1. amorphous SiO2 with 4.1 OH/nm², reaction O-H* + Hf(NMe2)4 → O-Hf(NMe2)3* + HNMe2 (Hf(NMe2)4 = tetrakis(dimethylamido)hafnium) at a full inhibitor layer of butyltrihydroxysilane (bound by Si(nBu)(OH)3 + H* → SiC4H11O2* + H2O; 2.8 per nm²), 1.45 nm² surface unit cell: rev-vdW-DF2//r2SCAN+rVV10 (remark: not checked against measurements; an unconfirmed saddle; one patch of a glass that a learned potential made; the slab has a lower form) E_TS relative to the separated reactants -0.17 eV, activation barrier from the adsorbed state 1.03 eV